With r²SCAN on r²SCAN+rVV10 geometries, we obtain for a Hf atom (bonded to 4 O, and to O of the surface) of intact adsorbed Hf(OEt)4 on amorphous SiO2 with 4.1 OH per nm² (coverage 0.34 per nm²) (remark: one small patch, and a learned potential made the glass; the surface is metastable, as it has a lower form; at best metastable, as a reacted form is lower) a ground-state Bader charge of Hf of 2.58 e, a final-state partial charge on Hf from Bader analysis, including the charge of the core hole of 2.72 e and a Bader electrons gained by the adsorbate upon core-hole creation (overestimates the charge transfer) of 0.11.